Simulation summary

crystal & space group & theory & result \\
\hline
Ga2 In5 Sb7 & F222 & r²SCAN & density of states within about 0.4 eV of the Fermi level 0.395 states/eV per atom \\
Cs4 Pd1 Pt1 Te4 & C2/m & r²SCAN & volume 39.0 Å³ per atom \\